Within HSE, Ir on Ga's site in β-Ga2O3 (space group C2/m) (charge +1, spin 1/2, on the Ga site with 6 O at a mean 2.00 Å, about Cs symmetry, nucleus: Ga with 4 O at 1.82 to 1.91 Å, 3.36 Å from the atom with the most spin) is found to have a nuclear quadrupole coupling constant (NQCC) of gallium-69 of 22.2 MHz, a quadrupole asymmetry parameter of 0.10, an atomic spin population (Voronoi partitioning) of 0.005 electrons, a l = 0 projected spin population in the atom's PAW sphere of 0.002 electrons, a local p-channel spin population (PAW-sphere projection) of 0.004 electrons and an integrated d spin density inside the atomic PAW sphere of 0.001 electrons.
Within r2SCAN on HSE06 geometries, a complex of a Mn dopant on a Ga site and a F dopant on a N site (Mn_{Ga}–F_{N}) in GaN (charge +1, spin 5/2, about Cs symmetry, nucleus: Ga with 4 N at 1.92 to 1.96 Å, 3.08 Å from the atom with the most spin, mean of 2 alike) (remark: the sign means little, as η is near 1) is found to have a nuclear quadrupole coupling constant (NQCC) of gallium-69 of -5.43 MHz.